Computed values

PdSnS in Pca21; GW (G0W0@r2SCAN); calculated lowest direct bandgap 0.733 eV
monoclinic C14H8S2 in P21/c, at 2 GPa; HSE06+D3; calculated lowest direct bandgap 3.185 eV; harmonic mean of the directional hole effective masses 1.925 mₑ
tetragonal Nb2TiCaO8 in I-4m2, on the lattice of CaZrNb2O8; r²SCAN; calculated lowest direct bandgap 2.033 eV
trigonal ordered In0.125Ga0.875Te0.25Se0.75 in P3m1; HSE06+D3; calculated lowest direct bandgap 0.837 eV
FeBiTe in P21/c, on the lattice of FeSbTe; revTPSS; calculated lowest direct bandgap 0.479 eV
triclinic C14H14Cl2N2OZn in P-1; M06-2X; calculated lowest direct bandgap 5.285 eV
monoclinic Mg6STeSe4 in C2/m; r²SCAN; calculated lowest direct bandgap 2.222 eV
TlSbTe2 in R-3m; SCAN0; calculated lowest direct bandgap 0.930 eV
orthorhombic Li2RbBrCl2 in Immm, +0.8% uniaxial strain along [010]; HSE; calculated lowest direct bandgap 6.093 eV
C5FeO5 in C2/c, +1% biaxial strain in the (001) plane; HSE06+D3; calculated lowest direct bandgap 4.941 eV; strain-induced change in total energy 0.099 meV per atom; average of the two in-plane principal stresses (tension taken as positive) 0.153 GPa
Tl2Ga2S3Te in Pm; revPBE0; calculated lowest direct bandgap 1.660 eV
NaLiGeTeO6 in R3, +2% biaxial strain in the (0001) plane, other dimensions held; HSE; calculated lowest direct bandgap 4.994 eV; harmonic mean of the directional hole effective masses 4.774 mₑ; strain-induced change in total energy 9.582 meV per atom; average of the two in-plane principal stresses (tension taken as positive) 6.675 GPa
C3H6N6O5 in P21/c, at 1.5 GPa; PBEsol+D3(BJ); calculated lowest direct bandgap 1.965 eV
BaLaCuS2Te in Cmcm; GGA-PBEsol; calculated lowest direct bandgap 0.879 eV
SrGaTaO5 in C2/c, -1.5% uniaxial strain along [010]; GGA-PBEsol; calculated lowest direct bandgap 3.663 eV
rhombohedral Cd2Pb3S3Te2 in R3m; HSE; calculated lowest direct bandgap 1.366 eV
monoclinic C12H4Br4O2 in P21/c, at 4 GPa; r2SCAN0; calculated lowest direct bandgap 2.222 eV
RuO4 in C2/c, at 1.5 GPa; HSE06+D3; calculated lowest direct bandgap 3.806 eV
Al5InP2As4 in P3m1; GW (G0W0@PBE); calculated lowest direct bandgap 2.048 eV
Sn4Se3Te, sheet; HSEsol; calculated lowest direct bandgap 0.922 eV; harmonic mean of the directional hole effective masses 0.079 mₑ
orthorhombic ordered PbS0.5Te0.5 in Pmc21; SCAN0; calculated lowest direct bandgap 2.488 eV
orthorhombic Zn2PbO3 in Immm; HSE; calculated lowest direct bandgap 2.911 eV
KAuSe2O8 in P-1; PBE0; calculated lowest direct bandgap 4.693 eV; median of the energy distribution of optical transitions 10.19 eV
C10H6O6 in C2/c, at 0.5 GPa; HSE06+D3(BJ); calculated lowest direct bandgap 3.236 eV
orthorhombic Ba3SSe2 in Immm, +4.5% shear strain between [001] and [100]; DD-r2SCANH; calculated lowest direct bandgap 3.607 eV
tetragonal Nb2HfCaO8 in I-4m2; SCAN+rVV10; calculated lowest direct bandgap 3.880 eV
rhombohedral Zn5Hg2S7 in R3m; GGA-PBEsol; calculated lowest direct bandgap 0.392 eV
trigonal ordered Cd0.875Hg0.125Se0.875Te0.125 in P3m1; LAK; calculated lowest direct bandgap 0.351 eV
trigonal ordered Hf0.8Ti0.2SSe in P3m1, +2% biaxial strain in the (0001) plane; optB88-vdW; calculated lowest direct bandgap 0.209 eV
tetragonal Ba4AsTe2I in I4/mmm; M06-SX; calculated lowest direct bandgap 1.509 eV; harmonic mean of the directional hole effective masses 0.530 mₑ
α-B6O; r2SCAN0; calculated lowest direct bandgap 3.577 eV
PbBiSbTe4 in P21/m; HSE; calculated lowest direct bandgap 0.808 eV